Q: What does r2SCAN give for AuPdY2 (Fm-3m)?
A: The magnetic moment is 0.00 Bohr magnetons per atom.

Q: What does r2SCAN+rVV10 give for CuBa2S3 (Immm)?
A: The magnetic moment is 0.00 Bohr magnetons per atom.